DFT results

- Nb4GaSiC2 (P-6m2): DFT (r2SCAN) interband ε2 (0.5 eV) 34, interband ε2 (0.75 eV) 46, interband ε2 (1 eV) 41, interband ε2 (1.25 eV) 32, interband ε2 (1.5 eV) 24, interband ε2 (2 eV) 21
- DyNiB4 (I4/mmm): DFT (r2SCAN) interband ε2 (0.5 eV) 46, interband ε2 (0.75 eV) 40, interband ε2 (1 eV) 22, interband ε2 (1.25 eV) 22, interband ε2 (1.5 eV) 21, interband ε2 (2 eV) 17